Calculated properties

Task: estimate the PBEsol+D3 result for a sheet of BiSbS3 (space group Cm, monoclinic) (2 layers) (remark: doubtful).
Answer: IP 5.80 eV

Q: What does PBE+D3(BJ) give for a sheet of SnGeSSe3 (space group Cm, monoclinic) (4 layers) (remark: doubtful)?
A: The IP is 5.98 eV.